DFT results

PBEsol predicts that RbRhS2 (No. 160) has an energy of formation of -0.81 eV/atom.

HSE12s predicts that Nb3CrAl2C2 (No. 156) has a computed band gap of 0.00 eV.

PBEsol predicts that LaAl2Si2 (No. 164) has a volume of 21.3 Å³/atom.

PBEsol predicts that NaScO2 (No. 166) (remark: doubtful) has a hole mass (harmonic mean over directions) of 0.887 m_e.

RPA@r²SCAN gives ZrMnCoSn (F-43m) an energy of formation of -0.25 eV/atom.

HSE06 gives Eu2PtCuAl4 (Amm2) a net moment of 1.82 μB/atom.

MACE-MPA-0 (machine-learned potential) gives Fe2Si (P-62m) (at 3 GPa) (remark: doubtful: it relaxed to a cell whose proportions differ from the given one's by over 8%) a volume of 11.1 Å³/atom.

HSE06 predicts that Cr5NiTe8 (No. 10) (-1% biaxial strain in the (001) plane) (remark: doubtful) has a largest spin moment on one atom of 3.485 μB.